Calculated properties

compound	space group	case	theory	remark	result
SnTiSiGeO₇	P1, no. 1	-	PBEsol	-	formation energy -2.28 eV per atom
Ba₂IrZnO₆	Fm3̄m, no. 225	at 6 GPa	HSE06	not the ground state	calculated VBM–CBM gap 1.50 eV